Computed values

At the r²SCAN+rVV10 level, the reaction N-H* + Ru(EtCp)2 → N-Ru(EtCp)* + EtCpH (Ru(EtCp)2 = bis(ethylcyclopentadienyl)ruthenium) at a full inhibitor layer of butanoic acid (bound by nPrCOOH + NH2* → C4H7O2* + NH3; 4.3 per nm²), less one molecule per cell, on amorphous Si3N4 film surface with NH2 and NH site densities of 4.3 and 4.3 nm⁻², respectively (1.16 nm² cell) (remark: not checked against measurements; its edge-sharing tetrahedra may be unusually reactive; one patch of a glass that a learned potential made; the separated products may be too high; the slab has a lower form) shows an E(separated products) − E(separated reactants) of 2.37 eV.
According to rev-vdW-DF2//r²SCAN+rVV10, the reaction GeH2(g) → GeH2* (addition to dangling bonds; the Ge atom bridges the two sites) at neighbouring atoms of two dimers in one row (bare Ge and bare Ge) on 2×1-reconstructed clean Ge(001) (2.56 nm² cell) (remark: not checked against measurements) has a reaction energy ΔE, separated reactants → product of -2.15 eV.
According to optB88-vdW//rev-vdW-DF2, NH3* + Cl* → NH2* + HCl* on Al-terminated Al3Ta(110) (remark: not checked against measurements) has a surface reaction energy ΔE, each adsorbate in its own cell of 0.99 eV.
According to rev-vdW-DF2//r²SCAN+rVV10, the reaction RuO4 → RuO4* (between the inhibitors) at a full inhibitor layer of hexafluoroacetylacetone (enol) (bound by Hhfac → C5HO2F6* + ½ H2; 2.5 per nm²) on clean ruthenium (0001) surface (1.57 nm² cell) (remark: not checked against measurements) has a ΔE_rxn (separated reactants → adsorbed products) of -2.54 eV.